Simulation summary

crystal; space group; functional; result
tetragonal La5AlGe2; I4/mcm; r2SCAN; "mean Bader effective charge Q_B of La 1.03 e; mean Bader effective charge Q_B of Al -1.88 e; mean Bader effective charge Q_B of Ge -1.64 e"
monoclinic RhSnS3; P21/m; r²SCAN+rVV10; "mean Bader effective charge Q_B of Rh 0.58 e; mean Bader effective charge Q_B of Sn 1.32 e; mean Bader effective charge Q_B of S -0.64 e"
orthorhombic Sr3Ag2Al9; Immm; r2SCAN; "mean Bader effective charge Q_B of Sr 1.27 e; mean Bader effective charge Q_B of Ag -1.04 e; mean Bader effective charge Q_B of Al -0.19 e"
monoclinic Y2HgO4; C2/m; r2SCAN; "mean Bader effective charge Q_B of Y 2.23 e; mean Bader effective charge Q_B of Hg 0.86 e; mean Bader effective charge Q_B of O -1.33 e"
tetragonal HfSiAs; P4/nmm; r2SCAN; "mean Bader effective charge Q_B of Hf 1.65 e; mean Bader effective charge Q_B of Si -0.60 e; mean Bader effective charge Q_B of As -1.06 e"
orthorhombic Cs5Fe3O6; P212121; r²SCAN+U; "mean Bader effective charge Q_B of Cs 0.80 e; mean Bader effective charge Q_B of Fe 1.37 e; mean Bader effective charge Q_B of O -1.35 e"
orthorhombic Nb6Mo5Pd; Immm; r2SCAN; "mean Bader effective charge Q_B of Nb 0.69 e; mean Bader effective charge Q_B of Mo -0.57 e; mean Bader effective charge Q_B of Pd -1.26 e"
tetragonal NiRhPt2; P4/mmm; r2SCAN; "mean Bader effective charge Q_B of Ni 0.44 e; mean Bader effective charge Q_B of Rh 0.20 e; mean Bader effective charge Q_B of Pt -0.32 e"
tetragonal Ca5Y; P4/mmm; r2SCAN; "mean Bader effective charge Q_B of Ca 0.37 e; mean Bader effective charge Q_B of Y -1.83 e"
monoclinic Ba2In2Al; C2/m; r2SCAN; "mean Bader effective charge Q_B of Ba 1.15 e; mean Bader effective charge Q_B of In -1.08 e; mean Bader effective charge Q_B of Al -0.15 e"
Li2CuNbS4; Pmn21; r2SCAN; "mean Bader effective charge Q_B of Li 0.89 e; mean Bader effective charge Q_B of Cu 0.60 e; mean Bader effective charge Q_B of Nb 1.95 e; mean Bader effective charge Q_B of S -1.08 e"
monoclinic C15H13Cl2N3O5; Cc; r²SCAN+rVV10; "mean Bader effective charge Q_B of C 0.40 e; mean Bader effective charge Q_B of H 0.09 e; mean Bader effective charge Q_B of O -0.92 e; mean Bader effective charge Q_B of N -0.70 e; mean Bader effective charge Q_B of Cl -0.24 e"
MnCo4In; F-43m; r2SCAN; "mean Bader effective charge Q_B of Mn 0.62 e; mean Bader effective charge Q_B of Co -0.26 e; mean Bader effective charge Q_B of In 0.40 e"
cubic Rb2NaLuBr6; Fm-3m; r²SCAN+rVV10; "mean Bader effective charge Q_B of Rb 0.89 e; mean Bader effective charge Q_B of Na 0.87 e; mean Bader effective charge Q_B of Lu 2.04 e; mean Bader effective charge Q_B of Br -0.78 e"
thenardite-type Ag2SO4; -; r2SCAN; "mean Bader effective charge Q_B of Ag 0.75 e; mean Bader effective charge Q_B of S 4.03 e; mean Bader effective charge Q_B of O -1.38 e"
orthorhombic W2MoNiB3; Cmcm; r2SCAN; "mean Bader effective charge Q_B of W 0.88 e; mean Bader effective charge Q_B of Mo 0.83 e; mean Bader effective charge Q_B of Ni -0.28 e; mean Bader effective charge Q_B of B -0.77 e"
LiMgPdSn-type CrFeCoGa; -; r2SCAN; "mean Bader effective charge Q_B of Cr 0.64 e; mean Bader effective charge Q_B of Fe -0.29 e; mean Bader effective charge Q_B of Co -0.36 e; mean Bader effective charge Q_B of Ga 0.02 e"
rhombohedral K4UNp3S8; R-3m; r²SCAN+rVV10; "mean Bader effective charge Q_B of K 0.80 e; mean Bader effective charge Q_B of U 1.95 e; mean Bader effective charge Q_B of Np 1.86 e; mean Bader effective charge Q_B of S -1.34 e"
monoclinic Fe2Pd3Pt2; C2/m; r2SCAN; "mean Bader effective charge Q_B of Fe 0.89 e; mean Bader effective charge Q_B of Pd -0.17 e; mean Bader effective charge Q_B of Pt -0.64 e"
triclinic C15H19BBr2Fe; P-1; r²SCAN+rVV10; "mean Bader effective charge Q_B of Fe 0.83 e; mean Bader effective charge Q_B of B 1.87 e; mean Bader effective charge Q_B of C -0.14 e; mean Bader effective charge Q_B of H 0.03 e; mean Bader effective charge Q_B of Br -0.62 e"
hexagonal Ba5Ga3Al2Sn; P-6m2; r2SCAN; "mean Bader effective charge Q_B of Ba 1.10 e; mean Bader effective charge Q_B of Ga -1.14 e; mean Bader effective charge Q_B of Al 0.08 e; mean Bader effective charge Q_B of Sn -2.20 e"
Ag2Cr3SbS8; R-3m; r2SCAN; "mean Bader effective charge Q_B of Ag 0.46 e; mean Bader effective charge Q_B of Cr 1.42 e; mean Bader effective charge Q_B of Sb 1.67 e; mean Bader effective charge Q_B of S -0.86 e"
rhombohedral Ce2Fe17H3; R-3m; r2SCAN; "mean Bader effective charge Q_B of Ce 1.45 e; mean Bader effective charge Q_B of Fe -0.08 e; mean Bader effective charge Q_B of H -0.50 e"
Ag2Au3S3; C2; r²SCAN+rVV10; "mean Bader effective charge Q_B of Ag 0.48 e; mean Bader effective charge Q_B of Au 0.13 e; mean Bader effective charge Q_B of S -0.44 e"
ScZrZn2Ga2; P-3m1; r2SCAN; "mean Bader effective charge Q_B of Sc 1.47 e; mean Bader effective charge Q_B of Zr 1.30 e; mean Bader effective charge Q_B of Zn -0.52 e; mean Bader effective charge Q_B of Ga -0.87 e"
monoclinic V2Zn; P21/m; r2SCAN; "mean Bader effective charge Q_B of V 0.26 e; mean Bader effective charge Q_B of Zn -0.52 e"
tetragonal CaCo2As2; P4/nmm; r2SCAN; "mean Bader effective charge Q_B of Ca 1.39 e; mean Bader effective charge Q_B of Co 0.00 e; mean Bader effective charge Q_B of As -0.69 e"
orthorhombic Nb3V2Ru; Cmmm; r2SCAN; "mean Bader effective charge Q_B of Nb 0.32 e; mean Bader effective charge Q_B of V 0.24 e; mean Bader effective charge Q_B of Ru -1.46 e"
FePd4In; C2/m; r2SCAN; "mean Bader effective charge Q_B of Fe 0.73 e; mean Bader effective charge Q_B of Pd -0.37 e; mean Bader effective charge Q_B of In 0.75 e"
monoclinic C14H14ClN3O2; P21; r²SCAN+rVV10; "mean Bader effective charge Q_B of C 0.24 e; mean Bader effective charge Q_B of H 0.07 e; mean Bader effective charge Q_B of O -1.19 e; mean Bader effective charge Q_B of N -0.54 e; mean Bader effective charge Q_B of Cl -0.25 e"
C10H10Br6CuN2; P-1; r²SCAN+rVV10; "mean Bader effective charge Q_B of N -1.36 e; mean Bader effective charge Q_B of H 0.22 e; mean Bader effective charge Q_B of Cu 0.79 e; mean Bader effective charge Q_B of C 0.21 e; mean Bader effective charge Q_B of Br -0.39 e"
tetragonal Ni4Cu5; I4/mmm; r2SCAN; "mean Bader effective charge Q_B of Ni -0.03 e; mean Bader effective charge Q_B of Cu 0.03 e"